First-principles data

- δ3-MoN, iridium substituting for molybdenum (site 1 of 2), 12.5% Ir: LAK density of states within about 0.4 eV of the Fermi level 0.343 states/eV per atom
- Fe5Pt4Pd (P4/mmm), (110) surface, 7.6 Å film: LDA density of states within about 0.2 eV of the Fermi level 1.141 states/eV per atom, spin polarisation near the Fermi level -63.05 %, largest spin moment on one atom 3.249 μB
- Sc₆PtSe₂ (P6̄2m): MACE-MPA-0 (machine-learned potential) volume 20.2 Å³ per atom
- (112̄0)-oriented TaCrB₄ surface (P6/mmm), 4.6 Å film: HSE06 (remark: doubtful) work function 5.23 eV